Simulation summary

Compound; Space group; System; experimental value; Theory; Remark; Result
Cr₂IrPt; Cmcm; -; -; r²SCAN; -; "ρ 14.63 g/cm^3; energy above the lowest-energy combination of other phases 52 meV per atom; cohesive energy Ec 5.26 eV per atom; N(EF) 0.57 per eV per atom"
Ba₁₆GdSc₁₅O₄₀; Pm; -; -; r²SCAN; the magnetic order is undecided; "largest atomic magnetic moment 6.77 μB; μ0M 0.07 T; lowest energy among non-FM spin configurations, referenced to FM 0.0 meV per magnetic atom"
TaMoO₄; P-42₁m; -; -; HSE; -; ΔEf -2.4 eV per atom
KGdO₂; R-3m; -; -; HSE; -; atomic volume 17 Å³ per atom
CdTa2O6; P-31m; -; -; HSE; -; ΔEf -2.6 eV per atom
La₆GeTe₇; P2₁; -; -; r²SCAN+rVV10; -; "ρ 6.73 g/cm^3; energy above the lowest-energy combination of other phases 5 meV per atom; cohesive energy Ec 5.14 eV per atom"
TlV₈Se₁₄S₂; Pmm2; -; -; r²SCAN; -; net magnetization 0.0 μB per atom
CoAl₃ (010) surface; Pnma; spin polarisation off; -; r²SCAN; -; WF 3.7 eV
CsSc6Ta6Ge3C6Cl6; P-62m; -; -; r²SCAN; the magnetic order is undecided; net magnetization 0.0 μB per atom
ordered Cs₀.₂₅K₀.₇₅; P6₃/mmc; -; -; r²SCAN; the magnetic order is undecided; "largest atomic magnetic moment 0.08 μB; μ0M 0.02 T; absolute value of the spin polarization at EF 27 %"
MgGa14TcN16; Cm; -; -; r²SCAN; -; calculated band gap 0.5 eV
chalcopyrite silver gallium telluride; -; -; formation enthalpy -140.2 kJ/mol; r²SCAN+rVV10; -; ΔEf -0.3 eV per atom